{"compound": "Mg4Sc6HfZr", "space_group": "I4/mmm", "method": "SOGGA", "ΔHf [eV/atom]": -0.03}
{"compound": "KLiS", "space_group": "P63/mmc", "method": "OFR2", "remark": "doubtful: it includes the strain energy of another functional's geometry", "ΔHf [eV/atom]": -1.27}
{"compound": "CoRu3Cu2Al6", "space_group": "I4mm", "method": "mBEEF", "remark": "doubtful: it includes the strain energy of another functional's geometry", "ΔHf [eV/atom]": -0.69}
{"compound": "MnTa2F12", "space_group": "P-1", "system": "ultrathin sheet, 1 layer", "method": "SOGGA", "remark": "doubtful: it includes the strain energy of another functional's geometry", "ΔHf [eV/atom]": -3.00}
{"compound": "Ta2RuCo3Ni2", "space_group": "Cmmm", "method": "rev-vdW-DF2", "remark": "doubtful: it includes the strain energy of another functional's geometry", "ΔHf [eV/atom]": -0.29}
{"compound": "ZrSc3Co8Al4", "space_group": "Pm-3m", "method": "r²SCAN", "ΔHf [eV/atom]": -0.38}
{"compound": "MnFe2Pt2Ni", "space_group": "P4/mmm", "method": "SevenNet-0 (machine-learned potential)", "remark": "not the ground state", "ΔHf [eV/atom]": 0.05}
{"compound": "BaInSnH", "space_group": "P3m1", "method": "PET-OMat-S (machine-learned potential)", "ΔHf [eV/atom]": -0.46}
{"compound": "Rb2Li4Ac2BiSb3", "space_group": "Cm", "method": "SevenNet-l3i5 (machine-learned potential)", "ΔHf [eV/atom]": -0.69}
{"compound": "Ge5S2Se2Te", "space_group": "R3m", "method": "LDA", "remark": "doubtful: it includes the strain energy of another functional's geometry", "ΔHf [eV/atom]": -0.22}
{"compound": "Al3BAs4", "space_group": "Cm", "method": "r²SCAN", "ΔHf [eV/atom]": -0.37}
{"compound": "Ca2Pt2In3Sn", "space_group": "Cm", "method": "GGA-PBEsol", "ΔHf [eV/atom]": -0.75}